First-principles data

magnesium aluminate spinel, As at the Mg position
functional: r²SCAN
net atomic charge of As from Bader analysis, defect charge state +3: 2.85 e
net atomic charge of As from Bader analysis, defect charge state +1: 1.75 e
net atomic charge of As from Bader analysis, defect charge state 0: 1.18 e
net atomic charge of As from Bader analysis, defect charge state -1: 0.57 e

ferroelectric orthorhombic hafnium oxide, C–Ti complex (C_O–Ti_Hf), lowest-energy structure taken separately for each charge
functional: HSE06
remark: the pair may not be bound; its two charges lie on unlike sites or axes; not checked against measurements
(3-/2-) charge transition level above the VBM: 4.96 eV
pressure coefficient of the energy separation from the VBM up to the (-2/-3) level: 40 meV/GPa
pressure coefficient of the depth of the (-2/-3) charge transition level below the conduction band edge: -32 meV/GPa

wurtzite AlN in P63mc, interstitial Mg, charge +2
functional: HSE06 (partly with r2SCAN force constants) + T-matrix
remark: not checked against measurements; the defect's scattering is probably a little low; a weak resonance can come from the cell's size
frequency of resonant phonon scattering: 5.9 THz

Al(CH3CH(CH2)CH3)3 adsorbed on Al/Ni-terminated NiAl(110) precovered with 3.0 (Cp) per nm², A = 1.64 nm²
functional: rev-vdW-DF2
remark: it may split as it lands
net charge of the adsorbed species by Bader analysis: -0.02 e
work-function difference between the surface with and without the adsorbate: 0.47 eV
highest-frequency harmonic mode of the adsorbate: 3014 cm-1

one V atom on free-standing graphene with a divacancy rebuilt as three pentagons and three heptagons, where it lands
functional: r2SCAN+rVV10
q_Bader(V): 1.16 e
Hirshfeld spin population of V, N↑ − N↓: 2.85 μB
total magnetic moment: 3 μB
distance of closest approach between V and C atoms: 2.21 Å

W(110) (clean surface), reaction [S]* + MoO2Cl2 → Cl* + [S]MoO2Cl* at a full inhibitor layer of butanethiol (bound by BuSH → C4H9* + S* + ½ H2; 2.7 per nm²), supercell area of 1.48 nm²
functional: r2SCAN+rVV10
remark: not checked against measurements; the top may be a constrained point on the way into the layer
transition-state energy relative to the separated reactants: -0.63 eV

threefold-coordinated Ga with a dangling bond, bonded to two As and one O, near the interface of Al2O3 on the cation-terminated In0.5Ga0.5As(001) surface, distance into In0.5Ga0.5As from interface 1: 0.4 Å (upper cation-terminated (001) face of In0.5Ga0.5As, Al2O3 overlayer)
functional: HISS
remark: one site in one model; shallow levels aren't counted
thermodynamically stable charge state for all Fermi levels in the In0.5Ga0.5As gap: 1 e

gas-phase dissociative ionization e⁻ + ZnEt(OiPr) → ZnEt⁺ + OiPr + 2 e⁻
functional: r2SCAN-D4//ωB97X-D3(BJ)
remark: not checked against measurements
minimum energy thermochemically required for the reaction at 0 K: 10.68 eV

borophosphosilicate glass (BPSG) with 3 B and 2 P atoms per 14 Si atoms (Si28B6P4O75 cell), one He atom, at one cell's bottleneck, in a ring of 5 Si, 1 B, 1 P and 7 O atoms, centred 2.23 Å from the nearest atom of the undisturbed glass, closest contact He to B 2.41 Å
functional: PBE0-D3(BJ) on r2SCAN+rVV10 geometries
remark: not checked against measurements; the glass is a bond-switching model
activation energy for permeation, from the gas phase to the top of the easiest path through the glass: 0.16 eV
diffusion barrier (highest point on the lowest-barrier path through the glass, relative to the lowest-energy site): 0.21 eV

HZO in Pc, No. 7, C at the O position, polar orthorhombic phase, Hf and Zr in alternate (001) planes, charge -1, spin 1/2, on the O site with 2 Hf and 2 Zr at a mean 2.19 Å, about C1 symmetry, nucleus: O with 2 Zr at 2.02 to 2.16 Å and 1 Hf at 2.15 Å, 2.84 Å from the atom with the most spin
functional: HSE06
remark: this charge is never the stable one
oxygen-17 hyperfine interaction tensor eigenvalue closest to zero: -3.81 MHz
intermediate-magnitude principal value of the ¹⁷O hyperfine tensor: -3.93 MHz
largest-magnitude principal value of the ¹⁷O hyperfine tensor: -11.6 MHz
core contribution to the ¹⁷O Fermi contact term: 1.91 MHz

amorphous InGaZnO4 of low density (5.53 g/cm³), O atom (bonded to 1 In, 1 Ga and 2 Zn at 1.88 to 2.17 Å), defect-free, quenched sample 6
functional: LAK on r2SCAN geometries
remark: such values missed their lab check; a learned potential made the glass
oxygen-17 quadrupolar coupling C_Q: 1.29 MHz

CHCHCHCHCHC(ads) → CHCHCHC(ads) + C2H2(ads) on γ-TiAl(110) with Al termination
functional: r2SCAN+rVV10//rev-vdW-DF2
remark: not checked against measurements; the slab's lower magnetic state isn't used
reaction energy relative to isolated adsorbed species, without coadsorbate interactions: -0.75 eV

[Cu(C2H4NO2)2]⁻(aq), T-shaped, singlet, ligand bound by 2 amine N and 1 carboxyl O; ligand, in any protonation state: glycinate
functional: B3LYP-D4/C-PCM with 12 explicit outer waters
avg. d(Cu–N_amine): 1.964 Å
average bond distance between Cu and the carboxyl O of the ligand: 2.341 Å
H-bond count with outer waters (solute as donor): 3
number of H-bonds accepted by the solute from the outer waters: 8

a 4-atom Ta cluster on α-cristobalite SiO2(101) with 4.9 F per nm², lowest form found, unreacted with the surface
functional: rev-vdW-DF2
remark: the same calculation in r2SCAN+rVV10 missed its lab check; rests on an intact structure that is metastable against reacting with the surface
per-atom dissociation energy of the supported cluster into isolated adatoms: 4.57 eV
detachment energy of one atom to an isolated adatom: 6.51 eV
E_f/atom, referenced to the bulk metal: 3.50 eV
per-atom atomisation energy of the adsorbed cluster into gas-phase atoms, leaving the clean slab: 4.75 eV
dissociation energy into adsorbed 2-atom and 2-atom clusters: 6.54 eV

m-ZrO2(-111) hydroxylated with 4.5 bridging OH nm⁻², reaction O-H* + Ru(EtCp)(NC4H4) → O-Ru(NC4H4)* + EtCpH (Ru(EtCp)(NC4H4) = (ethylcyclopentadienyl)(pyrrolyl)ruthenium), supercell area of 1.33 nm²
functional: HSE06-D3(BJ)//r2SCAN+rVV10
remark: r2SCAN+rVV10 missed its lab check on barriers; a higher saddle may lie on the way
activation barrier from the adsorbed state: 2.26 eV
transition-state energy relative to the separated reactants: 0.39 eV

P solute atom at the Σ3 (112) symmetric tilt grain boundary about [1-10] in fcc Rh, lowest-energy interstitial site, one solute atom per 0.71 nm²
functional: r²SCAN
remark: this method missed its lab check
segregation energy relative to a substitutional site in bulk Rh (negative = favorable segregation): -1.41 eV

the gas-phase oxidative addition Co(CH2CHCH2)(CO)2 + NH3 → CoH(CH2CHCH2)(NH2)(CO)2
functional: r2SCAN-D4//ωB97X-D3(BJ)
remark: the same calculation in ωB97M-V missed its lab check on activation energies
activation enthalpy at 298 K relative to the separated reactants on the singlet surface: 125.5 kJ/mol

the reaction AlI* → Al* + I* on Mo(321)
functional: RPBE//rev-vdW-DF2
remark: this method puts whole depositions too far uphill
reaction energy relative to isolated adsorbed species, without coadsorbate interactions: -0.29 eV

LiMo6S8 in R-3, r2SCAN structure
functional: r2SCAN + Boltzmann transport with a constant mean free path
remark: this method missed its lab check; the bands' parts of the mean Hall coefficient nearly cancel, so unequal scattering could change even its sign
1/(e·abs(mean RH)) at 295 K: 6.13 ×10²² cm⁻³
ratio of Hall mobility to mean free path (in nm) at 295 K: 0.308 cm² V⁻¹ s⁻¹

tantalum disilicide in P6222, No. 180, fluorine trapped by the silicon vacancy
functional: RPBE on rescaled r2SCAN geometries
remark: not checked against measurements
log10 of the vacancy concentration per host atom required to trap 50% of the F at 100 °C: -36.1
log10 of the vacancy concentration per host atom required to trap 50% of the F at 400 °C: -20.2
log10 of the vacancy concentration per host atom required to trap 50% of the F at 800 °C: -12.7

an isolated pair of neutral Si and Hf atoms, lowest electronic state found, relative to the separate atoms
functional: scalar-relativistic r2SCAN
remark: not checked against measurements
pair interaction energy at an interatomic distance of 0.6 Å: 780.9 eV
pair interaction energy at an interatomic distance of 0.7 Å: 457.5 eV
pair interaction energy at an interatomic distance of 0.8 Å: 286.0 eV

initially clean β-Si3N4(10-10) surface with 2 N replaced by 3 O at each of 2.3 sites per nm², reaction 2 N(surface) + 3 H2O(g) → 3 O(surface) + 2 NH3(g), cell area 1.32 nm²
functional: RPBE//r2SCAN+rVV10
remark: not checked against measurements; a rebuilt layer, which a real surface needn't reach
mean energy of reaction for building up this coverage from zero: -6.55 eV
mean reaction energy between 1.5 nm⁻² and this coverage: -6.22 eV

freestanding (001)-oriented rutile SnO2 (P42/mnm) film 10 cation layers thick, before adsorption
functional: one-shot HSE06 on r2SCAN+rVV10 orbitals and geometries
remark: not checked against measurements; a one-shot gap may be too wide; the k-mesh can miss a band edge
EA (bulk band edge, mean of both faces): 4.62 eV

4H-SiC (P63mc) with Ga on 2.08% of the Si sites (1.0×10²¹ cm⁻³), periodic array of neutral dopants, site beside 4 C (hexagonal), at the undoped r2SCAN lattice, site symmetry 3m
functional: r²SCAN
remark: not checked against measurements; another form is close in energy, and other methods may prefer it
fractional change in the c lattice constant if the supercell were relaxed: 0.177 %
lattice strain perpendicular to the c axis upon cell relaxation: 0.127 %
dopant lattice expansion coefficient β = (Δa/a)/N: 1.42 Å³
calculated bandgap shift caused solely by the dopants' lattice strain: -0.002 eV